First-principles data

We ran r²SCAN+rVV10//rev-vdW-DF2 on CH₃NCH₂(ads) on CoAl(110) with Al/Co termination (remark: the same calculation in rev-vdW-DF2 missed its lab check on binding energies; the slab's lower magnetic state isn't used) and found that its Gibbs adsorption energy within the harmonic approximation at 200 °C and 10 Pa is -1.01 eV, its Gibbs adsorption energy within the harmonic approximation at 300 °C and 10 Pa is -0.73 eV and its Gibbs adsorption energy within the harmonic approximation at 400 °C and 10 Pa is -0.45 eV.